We ran r2SCAN+rVV10 shifted to the HSE06 gap on C20H20Br4I2N4 (#2) and found that its zero-frequency electronic refractive index is 1.91, its high-frequency dielectric constant is 3.64, its real refractive index (589 nm) is 1.97, its long-wavelength birefringence is 0.391, its birefringence at a wavelength of 589 nm is 0.457 and its Abbe number (νd) is 19.
When Mg30FeNbO32 (#123) is calculated with r2SCAN+U shifted to the HSE06 gap, the zero-frequency electronic refractive index is 1.74, the high-frequency dielectric constant is 3.03, the real refractive index (589 nm) is 1.82, the long-wavelength birefringence is 0.013, the birefringence at a wavelength of 589 nm is 0.140 and the direct-transition absorption onset at α = 1 × 10⁴ cm⁻¹ is 2.17 eV.
We ran r2SCAN shifted to the HSE06 gap on K4Ti3S14 (#15) and found that its zero-frequency electronic refractive index is 2.37, its high-frequency dielectric constant is 5.63, its real refractive index (589 nm) is 2.67, its long-wavelength birefringence is 0.214, its birefringence at a wavelength of 589 nm is 0.516 and its direct-transition absorption onset at α = 1 × 10⁴ cm⁻¹ is 2.24 eV.
We ran r2SCAN shifted to the HSE06 gap on CaPtNpO6 (#163) and found that its zero-frequency electronic refractive index is 2.26, its high-frequency dielectric constant is 5.13, its real refractive index (589 nm) is 2.38, its long-wavelength birefringence is 0.280, its birefringence at a wavelength of 589 nm is 0.339 and its Abbe number (νd) is 14.